{"formula": "HfMgTi2Bi2", "sg": "I4mm", "xc": "SevenNet-0 (machine-learned potential)", "formation energy [eV per atom]": -0.18}
{"formula": "LaTeO", "sg": "Cmce", "case": "under biaxial strain of +1% in the (001) plane", "xc": "r2SCAN", "lattice constant a [Å]": 14.26, "lattice constant b [Å]": 6.421, "lattice constant c [Å]": 6.301, "density [g/cm³]": 6.506, "mean distance to the nearest neighbour [Å]": 2.558, "shortest distance from O to its first shell of neighbours [Å]": 2.438}
{"formula": "Ir3Cu2", "sg": "R-3m", "xc": "PBEsol", "theoretical band gap [eV]": 0.00}
{"formula": "K2HgSiSe4", "sg": "I-42m", "case": "on the lattice of K2HgGeSe4", "xc": "MACE-MPA-0+D3(BJ) (machine-learned potential)", "shear modulus (Hill average) [GPa]": 10.45, "Young's modulus (Hill average) [GPa]": 27.58, "elastic constant C11 [GPa]": 40.58, "elastic constant C12 [GPa]": 17.00, "elastic constant C13 [GPa]": 9.81, "elastic constant C33 [GPa]": 80.94}